DFT results

Task: estimate the r2SCAN+rVV10 result for Na2MnTe2 (space group Ibam).
Answer: rms displacement along one axis at 0 K (Na) 0.079 Å, rms displacement along one axis at 0 K (Mn) 0.051 Å and rms displacement along one axis at 0 K (Te) 0.046 Å

Q: What does r2SCAN give for Na3Y3(BO3)4 (space group P63mc)?
A: The rms displacement along one axis at 0 K (Na) is 0.068 Å, the rms displacement along one axis at 0 K (Y) is 0.036 Å, the rms displacement along one axis at 0 K (B) is 0.053 Å and the rms displacement along one axis at 0 K (O) is 0.062 Å.

Q: What does r2SCAN+rVV10 give for In4Sb3As (space group P-43m)?
A: The rms displacement along one axis at 0 K (In) is 0.043 Å, the rms displacement along one axis at 0 K (Sb) is 0.041 Å and the rms displacement along one axis at 0 K (As) is 0.044 Å.

Q: What does r2SCAN give for RbSmO2 (space group R-3m)?
A: The rms displacement along one axis at 0 K (Rb) is 0.048 Å, the rms displacement along one axis at 0 K (Sm) is 0.032 Å and the rms displacement along one axis at 0 K (O) is 0.059 Å.

Task: estimate the r2SCAN result for SrCa2CuF8 (space group P-1).
Answer: rms displacement along one axis at 0 K (Sr) 0.040 Å, rms displacement along one axis at 0 K (Ca) 0.049 Å, rms displacement along one axis at 0 K (Cu) 0.047 Å and rms displacement along one axis at 0 K (F) 0.065 Å

Q: What does r2SCAN give for Sr6MnN5 (space group P63/mcm)?
A: The rms displacement along one axis at 0 K (Sr) is 0.043 Å, the rms displacement along one axis at 0 K (Mn) is 0.040 Å and the rms displacement along one axis at 0 K (N) is 0.066 Å.

Q: What does r2SCAN give for tetragonal zircon bismuth vanadate (space group I41/amd)?
A: The rms displacement along one axis at 0 K (Bi) is 0.035 Å, the rms displacement along one axis at 0 K (V) is 0.039 Å and the rms displacement along one axis at 0 K (O) is 0.066 Å.

Task: estimate the r2SCAN result for La6MnGe2S14 (space group P3).
Answer: rms displacement along one axis at 0 K (La) 0.037 Å, rms displacement along one axis at 0 K (Mn) 0.051 Å, rms displacement along one axis at 0 K (Ge) 0.040 Å and rms displacement along one axis at 0 K (S) 0.053 Å

Task: estimate the r2SCAN+rVV10 result for W2Se3S (space group P-6m2).
Answer: rms displacement along one axis at 0 K (W) 0.027 Å, rms displacement along one axis at 0 K (Se) 0.035 Å and rms displacement along one axis at 0 K (S) 0.044 Å

Task: estimate the r2SCAN+U result for Mg14NiCoO16 (space group Pmmm).
Answer: rms displacement along one axis at 0 K (Mg) 0.047 Å, rms displacement along one axis at 0 K (Ni) 0.037 Å, rms displacement along one axis at 0 K (Co) 0.037 Å and rms displacement along one axis at 0 K (O) 0.051 Å

Task: estimate the r2SCAN result for rutile zinc fluoride (space group P42/mnm).
Answer: rms displacement along one axis at 0 K (Zn) 0.042 Å and rms displacement along one axis at 0 K (F) 0.063 Å

Q: What does r2SCAN give for CuTaO3 (space group C2/m)?
A: The rms displacement along one axis at 0 K (Cu) is 0.049 Å, the rms displacement along one axis at 0 K (Ta) is 0.030 Å and the rms displacement along one axis at 0 K (O) is 0.059 Å.